Computed values

| compound | symmetry | case | experimental value | functional | remark | result |
|---|---|---|---|---|---|---|
| monoclinic Mo2 S5 Se3 W2 | Cm, monoclinic | - | - | PBE+D3(BJ) | - | mean interlayer d-spacing 6.173 Å |
| orthorhombic Bi1 I2 Sb1 Se2 | Pmc2₁, orthorhombic | - | - | PBE+D3(BJ) | - | electron effective mass 0.26 m₀ |
| hcp hafnium | P6₃/mmc, hexagonal | - | - | SCAN | - | DOS within ~0.4 eV of EF 0.800 states/eV per atom |
| monoclinic Hf1 Si2 Zr1(010) surface | P2₁/m, monoclinic | slab thickness = 7.6 Å | - | WC | doubtful | DOS within ~0.2 eV of EF 0.430 states/eV per atom |
| tetragonal Ir1 Nb1 Ru2 | P4/mmm, tetragonal | neutral Ru vacancy (V_Ru), 32 atoms per supercell, pure elements as reference | - | PET-OMAD-S (machine-learned potential) | - | formation energy 2.24 eV |
| AsP3 | R-3m | - | - | DFT-LDA | doubtful: differences from other cells or methods may come from unequal k-meshes, smearings or other settings | bulk modulus K 65 GPa |
| AuCuSn2 | P-6m2 | - | - | DFT (PBEsol) | - | cell length a 4.231 Å; cell parameter along the c axis 10.51 Å |
| monoclinic Be1 Hg1 Te3 Zn1 | Cm, monoclinic | - | - | r2SCAN meta-GGA | - | cell length a 14.29 Å; cell length b 4.290 Å; cell parameter along the c axis 6.163 Å; density 6.405 g/cm3; mean NN distance 2.552 Å; cell angle beta (conventional cell) 115.5 ° |
| orthorhombic Ge1 O4 Si1(110) surface | C222₁, orthorhombic | slab thickness = 10.0 Å | - | PBE0@PBE | - | computed energy gap 6.55 eV |
| molybdomenite (lead selenite) | - | (001) facet, slab thickness = 19.2 Å | - | DFT-LDA | doubtful: the cells may differ in a second way, such as a distortion that only some of them made, so their differences needn't come from the stated change | conduction band minimum below the vacuum level 3.02 eV |
| InGaTe2 | R-3m | (11-20) surface, 4.3 Å film | - | DFT (PBE) | - | computed Eg^dir 0.607 eV |
| ZrO2 | Pnma | (001) surface, 19.4 Å film | ZrO2 (amorphous): mean surface energy = 0.7 J/m² (surface enthalpy, derived from experimental data) | rigid-ion Morse (force field) | - | surface formation energy 0.93 J/m2 |